DFT results

rev-vdW-DF2 run on PH3* → PH2* + H* on Rh(100) (remark: the saddle is mainly another motion than the bond's breaking) finished: P-H distance in the transition state (breaking bond) = 1.43 Å, magnitude of the transition state's imaginary frequency (rigid slab) = 38 cm-1, net Bader charge on the adsorbate in the transition state = 0.23 e, zero-point correction to the forward barrier = -0.02 eV